First-principles data

| formula | symmetry | system | functional | remark | surface energy [J m-2] |
|---|---|---|---|---|---|
| Mg$_{7}$HgCd$_{16}$S$_{24}$ (1 2 $\bar{1}$) | Pm | - | r2SCAN meta-GGA | - | 0.5 |
| TiW$_{7}$S$_{16}$ (0001) | R3m | - | r2SCAN+rVV10 | - | 0.2 |
| Ag$_{2}$HgGeTeSe$_{3}$ (1 1 0) | Cm | - | r2SCAN meta-GGA | - | 0.2 |
| In$_{5}$Pb (0 1 0) | Cmmm | - | r2SCAN meta-GGA | - | 0.4 |
| rhombohedral GeSe | R3m | (02-21) surface | r2SCAN+D4 | - | 0.5 |
| delta-NiIn (2 1 1) | - | spin polarization neglected | r2SCAN meta-GGA | - | 1.1 |
| La3AgSn3 | C2/m | (20-1) surface | DFT (PBEsol) | - | 0.7 |
| MgHgSeS (01$\bar{1}$5) | R3m | - | r2SCAN+rVV10 | may be polar | 0.6 |